Calculated properties

PBEsol gives SrAuSeF (P4/nmm) a cell volume per atom of 19.3 Å³/atom.